Computed values

Lu$_{2}$S$_{3}$ (lutetium sesquisulfide) [Pnma], interstitial hydrogen (H$_{i}$); r²SCAN, against HSE06's band edges; depth of the deepest CTL from the closest band edge: 0.33 eV; position of the defect's donor level below E$_{CBM}$: 0.33 eV; acceptor level of interstitial hydrogen above the valence-band maximum: 1.15 eV
Rb$_{2}$Pb$_{2}$O$_{3}$ [I2$_{1}$3], nitrogen incorporated on the oxygen sublattice (NO); r²SCAN, against HSE06's band edges; depth of the deepest CTL from the closest band edge: 0.91 eV; position of the defect's donor level below E$_{CBM}$: 2.55 eV; energy of the defect's acceptor level (E$_{VBM}$ = 0): 0.91 eV
Ba$_{2}$OsH$_{6}$ [Fm-3m], hydrogen interstitial (H$_{i}$); r²SCAN, against HSE06's band edges; depth of the deepest CTL from the closest band edge: 1.07 eV; H$_{i}$ donor level below the CBM: 1.07 eV; energy of the defect's acceptor level (E$_{VBM}$ = 0): 2.03 eV
TlSbO$_{3}$ [P-31c], germanium incorporated on the antimony sublattice (GeSb); a hydrogen-like model (on r²SCAN+rVV10's band mass); depth of the deepest CTL from the closest band edge: 0.10 eV; dopant acceptor ionisation energy (E$_{a}$ − E$_{v}$): 0.10 eV